formula  system  functional  remark  electron Schottky barrier height with polarization pointing away from the interface [eV]  n-type SBH (polarization into the interface) [eV]  depth of the valence-band maximum below the electrode Fermi level (P away from the interface) [eV]  p-type Schottky barrier with polarisation pointing towards the interface [eV]
metal-ferroelectric-metal stack of (001)-oriented Pca2_1 ZrO2 and Co-terminated CoSi2(001) at zero bias  idealized single-domain stack with sharp interfaces, film of 8 cation planes, its in-plane lattice imposed on CoSi2 (CaF2 prototype), polarization taken as the change from cubic fluorite  RPBE on r²SCAN+rVV10 geometries  the same calculation in HSE06 missed its lab check  1.28  2.31  2.69  1.65